At the derived from a search for surface states (r2SCAN) level, GaPO4 (space group Pna2_1) shows a surface band gap as a percentage of the bulk gap at the semi-local level of 94 %.
According to r2SCAN, against HSE06's band edges, interstitial H in MgCdSi2As4 (space group I-4) has a donor level below the CBM of 0.85 eV, a deepest defect level measured from the nearest band edge of 0.85 eV, an acceptor ionisation energy (E_A − E_V) of 1.03 eV and a formation energy of interstitial H⁺ with the Fermi level at the valence band maximum of 0.77 eV.